Simulation summary

Calculations on Al2ScYN4 (C2/m) (+2.4% equibiaxial strain in (010)) with r2SCAN yield an a-axis length of 10.42 Å, a length of lattice vector b of 3.052 Å, a lattice parameter c of 5.664 Å, a theoretical density of 4.550 g/cm³, an average nearest-neighbor distance of 2.107 Å and a shortest N–X distance (X in the first shell) of 2.045 Å.